{"compound": "MnCo4Ge6", "space_group": "I-42m, no. 121", "system": "Si at infinite dilution", "method": "DFT (r2SCAN)", "solution enthalpy ΔH_sol of silicon [eV]": -0.41, "solution enthalpy ΔH_sol of Si at the solid solubility limit [eV]": 0.47, "change in crystal volume on incorporating a single silicon impurity [Å3]": -3.0}
{"compound": "trigonal V6C5", "system": "Si at infinite dilution", "method": "DFT (r2SCAN)", "solution enthalpy ΔH_sol of silicon [eV]": 2.42, "solution enthalpy ΔH_sol of Si at the solid solubility limit [eV]": 2.96, "change in crystal volume on incorporating a single silicon impurity [Å3]": -1.0}
{"compound": "Al2Ti5N3", "space_group": "R-3m, no. 166", "system": "Si at infinite dilution", "method": "DFT (r2SCAN)", "solution enthalpy ΔH_sol of silicon [eV]": -0.79, "solution enthalpy ΔH_sol of Si at the solid solubility limit [eV]": 0.39, "change in crystal volume on incorporating a single silicon impurity [Å3]": -4.2}
{"compound": "B19 MoIr", "space_group": "Pmma, no. 51", "system": "Si at infinite dilution", "method": "DFT (r2SCAN)", "solution enthalpy ΔH_sol of silicon [eV]": -0.60, "solution enthalpy ΔH_sol of Si at the solid solubility limit [eV]": 0.52, "change in crystal volume on incorporating a single silicon impurity [Å3]": -1.1}
{"compound": "FeCo3B4", "space_group": "Pm, no. 6", "system": "Si at infinite dilution", "method": "DFT (r2SCAN)", "solution enthalpy ΔH_sol of silicon [eV]": 1.00, "solution enthalpy ΔH_sol of Si at the solid solubility limit [eV]": 1.52, "change in crystal volume on incorporating a single silicon impurity [Å3]": 7.3}
{"compound": "Ta3W", "space_group": "Immm, no. 71", "system": "Si at infinite dilution", "method": "DFT (r2SCAN)", "solution enthalpy ΔH_sol of silicon [eV]": -0.47, "solution enthalpy ΔH_sol of Si at the solid solubility limit [eV]": 1.45, "change in crystal volume on incorporating a single silicon impurity [Å3]": -2.4}
{"compound": "ScTi2N3", "space_group": "Immm, no. 71", "system": "Si at infinite dilution", "method": "DFT (r2SCAN)", "solution enthalpy ΔH_sol of silicon [eV]": 1.13, "solution enthalpy ΔH_sol of Si at the solid solubility limit [eV]": 2.35, "change in crystal volume on incorporating a single silicon impurity [Å3]": -6.0}
{"compound": "Zr3N", "space_group": "R-3c, no. 167", "system": "Si at infinite dilution", "method": "DFT (r2SCAN)", "solution enthalpy ΔH_sol of silicon [eV]": -0.18, "solution enthalpy ΔH_sol of Si at the solid solubility limit [eV]": 2.29, "change in crystal volume on incorporating a single silicon impurity [Å3]": 16.9}